## KLaRu₂O₆ (C2/m)
DFT-r2SCAN results
average nearest-neighbor distance at the 5-coordinate Ru site: 1.972 Å